DFT results

compound  symmetry  system  functional  remark  substitution energy E_sub [eV]
CeNi2Al3  P6/mmm, No. 191  Ce-site K (K_Ce), on 1 of 6 sublattice sites  r2SCAN+rVV10+SOC  doubtful: it includes the strain energy of another functional's geometry  3.80
delta-Pd2Al3  P-3m1, No. 164  Pd-site vanadium, on 1 of 18 sublattice sites  MS-PBEl  doubtful: it includes the strain energy of another functional's geometry  2.88
ordered Hf0.25Ti0.75O2  Immm, No. 71  O-site F (F_O) (site 2 of 3), on 1 of 32 sublattice sites  optB88-vdW  doubtful: it includes the strain energy of another functional's geometry  -0.39
SrAuAs  P63/mmc  Se substituting for As, 1 in 8  DFT-HSE06  doubtful: it includes the strain energy of another functional's geometry  -0.03
YAgZrS4  Imma, No. 74  S-site I (I_S) (next to 1 Ag, 2 Y and 1 Zr), on 1 of 16 sublattice sites  DFT-r2SCAN  -  0.96
Ba2CaB2S6  C2/m, No. 12  S-site P (P_S) (site 1 of 2), on 1 of 18 sublattice sites  optB88-vdW  doubtful: it includes the strain energy of another functional's geometry  2.66
Ruddlesden-Popper Sr3Fe2O6  I4/mmm, No. 139  Fe-site Cd (Cd_Fe), on 1 of 8 sublattice sites  DFT-PBEsol  not the ground state  1.23
CdHg3SeTe3  Amm2  In substituting for Hg (next to 1 Se and 3 Te), 1 in 12  DFT-PBEsol  -  -0.04
Y2PtAg  P4/mmm  Al substituting for Pt, 1 in 8  DFT-r2SCAN  -  1.65
La6CoTe2  P31m, No. 157  La-site Y (Y_La) (13-fold site), on 1 of 18 sublattice sites  DFT-HSE06  doubtful: the cells may differ in a second way, such as a distortion that only some of them made, so their differences needn't come from the stated change  0.27
Zr2B  R-3m, No. 166  B-site S (S_B), on 1 of 8 sublattice sites  DFT-r2SCAN  -  2.13
LiCuGa2Se4  I-42m, No. 121  Ga-site Zn (Zn_Ga), on 1 of 10 sublattice sites  PET-MAD-S 1.6 (machine-learned potential)  -  0.11
CaF2-type nickel disilicide  -  Si-site Ru (Ru_Si), on 1 of 16 sublattice sites  rev-vdW-DF2  doubtful: it includes the strain energy of another functional's geometry  0.67
CoNiSi  Pnma, No. 62  Co-site Mg (Mg_Co), on 1 of 8 sublattice sites  PET-OMat-S (machine-learned potential)  -  0.68
In3Al3P5As  P1, No. 1  In-site Pb (Pb_In) (site 2 of 3), on 1 of 6 sublattice sites  DFT-PBEsol  -  1.45
Sc6P2S3O  P-1, No. 2  P-site Sb (Sb_P), on 1 of 6 sublattice sites  DFT-HSE06  -  2.47
PdTe2  P-3m1  Au substituting for Pd, 1 in 9  MS-PBEl  doubtful: it includes the strain energy of another functional's geometry  0.86
bridgmanite (magnesium metasilicate)  -  Mg-site Mo (Mo_Mg), on 1 of 8 sublattice sites  DFT-HSE06  -  6.79
Ca2Ga2O5  Ima2, No. 46  Ga-site Zr (Zr_Ga) (4-fold site), on 1 of 8 sublattice sites  SevenNet-0 (machine-learned potential)  -  -2.04
Ba2ScSbO6  Fm-3m, No. 225  O-site S (S_O), on 1 of 24 sublattice sites  DFT (LDA)  doubtful: it includes the strain energy of another functional's geometry  4.65
Cs2AgAuCl2Br4  I4/mmm, No. 139  Cl-site I (I_Cl), on 1 of 8 sublattice sites  vdW-DF3-opt1  doubtful: it includes the strain energy of another functional's geometry  0.53
Sb6S2Te7  C2/m, No. 12  Te-site I (I_Te) (site 2 of 4), on 1 of 21 sublattice sites  DFT-HSE06  doubtful: the cells may differ in a second way, such as a distortion that only some of them made, so their differences needn't come from the stated change  0.18
Ca2IrPd3Sn4  P-4m2, No. 115  Sn-site In (In_Sn) (site 1 of 3), on 1 of 16 sublattice sites  DFT-r2SCAN  -  -0.12
hexagonal tungsten disilicide  P6_222, No. 180  Si-site Al (Al_Si), on 1 of 18 sublattice sites  MACE-MPA-0 (machine-learned potential)  -  0.03